an N vacancy near the interface of pseudomorphic Al₀.₅Ga₀.₅N on GaN(0001) (interface 2: N-polar GaN(0001̄) against Al₀.₅Ga₀.₅N, site 6.1 Å into GaN with 4 Ga neighbours) was studied in HSE (remark: one site in one model), where its total spin magnetic moment (q = +3) equals 0.00 Bohr magnetons and its shortest Ga–Ga internuclear distance across the vacancy with defect charge q = +3 equals 3.87 angstrom.

Within HSE, an As vacancy near the interface of HfO2 on Ga-terminated GaAs(001) (1.8 Å into the GaAs from interface 1, the upper cation-terminated (001) face of GaAs against HfO2, at a site bonded to 4 Ga) (remark: one site in one model; the defect moves or rebonds away from this site) is found to have a total spin magnetic moment (q = -4) of 1 Bohr magnetons, a shortest Ga–Ga internuclear distance across the vacancy with defect charge q = -4 of 2.46 angstrom and a maximum Hirshfeld spin moment on a single atom (Ga), charge state -4 of 0.24 Bohr magnetons.